| compound | case | functional | result |
|---|---|---|---|
| 180° wall with an (010) wall plane in the polar o-phase (Pca2_1) of HfO2 | with the tetragonal pattern reversed and the polar layers in register, which is locally Pbca, strained across the polar axis by 0% along a and -1.5% along b | r2SCAN+rVV10 | lav(Hf), domain interior 2.137 angstrom; mean Hf bond length at the domain wall 2.135 angstrom; Hf mean bond length (moving domain wall, transition state) 2.125 angstrom |
| 180° wall with an (010) wall plane in the polar o-phase (Pca2_1) of Hf0.889La0.056Ta0.056O2 | same tetragonal pattern on both sides, polar layers in registry, one random alloy configuration, 216-site supercell | r2SCAN+rVV10 | lav(Hf), domain interior 2.150 angstrom; lav(La), domain interior 2.383 angstrom; lav(Ta), domain interior 2.070 angstrom; mean Hf bond length at the domain wall 2.155 angstrom; mean Ta bond length at the domain wall 2.003 angstrom |